DFT results

Calculations on ScYAsTe in R3m with r²SCAN+rVV10 yield a density of states at the Fermi level of 0.53 per eV per atom. With r²SCAN, we obtain for Au4ZnIn in P21/m a ⟨q_Bader⟩(Au) of -0.37 e, a ⟨q_Bader⟩(Zn) of 0.62 e and a ⟨q_Bader⟩(In) of 0.87 e. Calculations on K2WO8 in R-3c with r²SCAN yield a potassium 3p occupation number per atom of 6.0, a barycentre of the filled part of the K 3p band referenced to the valence band edge Ev of -11.76 eV, a tungsten 5d occupation number per atom of 2.9, a barycentre of the filled part of the W 5d band referenced to the valence band edge Ev of -4.54 eV, an oxygen 2p occupation number per atom of 4.4 and a barycentre of the filled part of the O 2p band referenced to the valence band edge Ev of -3.55 eV. With r²SCAN+U, we obtain for RbFeSe2O8 in P321 an on-site magnetic moment m_Fe of 4.06 μB.